{"formula": "Bi5SiS5", "sg": "C2/m", "xc": "PET-OMat-S (machine-learned potential)", "mean atomic volume [Å³/atom]": 27}
{"formula": "Cl₂Sr", "sg": "No. 166", "xc": "LDA", "remark": "doubtful: it relaxed to a cell whose proportions differ from the given one's by over 8%", "elastic constant C44 [GPa]": 11.12, "VRH Poisson's ratio": 0.346, "observed": "Cl2Sr (Fm-3m): Poisson's ratio = 0.292"}
{"formula": "AgCl₄", "sg": "No. 12", "xc": "SCAN+rVV10", "remark": "doubtful: it includes the strain energy of another functional's geometry", "E_f [eV atom⁻¹]": -0.3}
{"formula": "AsBiLu₄Sb₂", "sg": "No. 166", "case": "R-3m order with 40% unlike pairs", "xc": "PBEsol", "mean atomic volume [Å³/atom]": 26}
{"formula": "LuO₈ScTa₂", "sg": "No. 3", "case": "-0.75% biaxial strain in the (100) plane", "xc": "r2SCAN", "maximum distance from Sc to its first-shell neighbors [Å]": 2.200, "ε⊥ (normal to the (100) plane) [%]": 0.754}
{"formula": "ordered Ta₀.₅Nb₀.₅W₃", "sg": "No. 123", "case": "+3% biaxial strain in the (001) plane", "xc": "PBEsol", "remark": "doubtful: the k-mesh, or the interpolation on it, may be too coarse", "D(E) averaged from about 0.2 eV below to about 0.2 eV above EF [states/eV per atom]": 0.387}
{"formula": "Mo4Se3", "sg": "R-3m", "xc": "PET-OMAD-S (machine-learned potential)", "softest optical mode frequency at q = 0 (negative if unstable) [cm^-1]": -39.46}
{"formula": "Ga₄MnRu₅", "sg": "No. 123", "xc": "r2SCAN", "magnetic moment [μ_B/atom]": 0.2}